DFT results

HSE12s predicts that a substitutional Mn impurity at the Cd site (Mn_Cd) (site 5 of 5) in ordered CdSe₀.₃₇₅Te₀.₆₂₅ (Cm) (1 out of 16) has a calculated widest DOS gap near the Fermi level E_F of 1.432 eV, a calculated HOMO-LUMO gap of 1.432 eV, a total spin moment m_s of the cell of 5 Bohr magnetons and a maximum local spin moment of 4.645 Bohr magnetons.
DD-PBE0 predicts that In substituting for Ag in Ag2O3 (Fdd2) (8.33% In) has a calculated widest DOS gap near the Fermi level E_F of 1.246 eV and a calculated HOMO-LUMO gap of 1.246 eV.
HSE06 gives lithium niobite (NbLiO₂) a calculated widest DOS gap near the Fermi level E_F of 2.421 eV and a calculated HOMO-LUMO gap of 2.421 eV.
r²SCAN+rVV10 predicts that a substitutional Pb impurity at the Ba site (Pb_Ba) in ReZnBa₂O₆ (Fm3̄m) (1 out of 8) has a calculated widest DOS gap near the Fermi level E_F of 2.106 eV and a calculated HOMO-LUMO gap of 0.000 eV.
HSE03 predicts that Cd substituting for Y (site 1 of 2) in cubic Y2O3 (Ia-3) (1 in 16) has a calculated widest DOS gap near the Fermi level E_F of 4.508 eV, a calculated HOMO-LUMO gap of 0.000 eV, a total spin moment m_s of the cell of 1 Bohr magnetons and a maximum local spin moment of 0.144 Bohr magnetons. Measurements on undoped Y2O3 (Ia-3) find a band gap of 5.5 eV.
HSE06 predicts that an isolated sheet of PbIn₂F₄ has a calculated widest DOS gap near the Fermi level E_F of 3.476 eV and a calculated HOMO-LUMO gap of 3.476 eV.
DD-RSH-CAM gives TlMo2O2Cl7 (P-1) (remark: doubtful) a calculated widest DOS gap near the Fermi level E_F of 4.049 eV.
HISS predicts that a substitutional Ge impurity at the Sn site (Ge_Sn) in SnIn₂S (I4̄2d) (1 out of 8) has a calculated widest DOS gap near the Fermi level E_F of 0.490 eV and a calculated HOMO-LUMO gap of 0.490 eV.